Simulation summary

Formula, Symmetry, System, Functional, Remark, Result
strontium rhodium nitride (Sr3RhN3), P6_3/m, "Co at the Rh position, sublattice concentration 1/4", r2SCAN meta-GGA, -, DOS near EF (about ±0.4 eV) 0.467 states/eV per atom; spin polarization around the Fermi energy -14.82 %; net spin magnetic moment per cell 4.019 μ_B; maximum spin magnetic moment on a single atom 2.189 μ_B
NiCu2Sn4, C2/m, "(010) surface, 10.3 Å film", vdW-DF2, doubtful: it includes the strain energy of another functional's geometry, surface formation energy 0.49 J/m^2
KAuTe, P63/mmc, "As substituting for Te, 1 in 8", r²SCAN+D4, doubtful, net spin magnetic moment per cell 0.201 μ_B; maximum spin magnetic moment on a single atom 0.022 μ_B
HgZn4S2Te3, Cm, "Sb at the Zn position (site 1 of 4), sublattice concentration 1/12", r²SCAN+D3(BJ), -, calculated largest energy gap near the Fermi level 0.476 eV; calculated occupied-unoccupied gap 0.000 eV